Calculated properties

Au3Zn (space group Pm-3m), on the lattice of Au3Cd / optB88-vdW (remark: doubtful) / mean carrier speed at the Fermi energy: 10.58 10⁵ m/s
Fe2Ni (space group I4/mmm, No. 139), (001) plane strained biaxially by -0.8% / PBE / out-of-plane strain ε⊥ for the (001) orientation: 0.709 %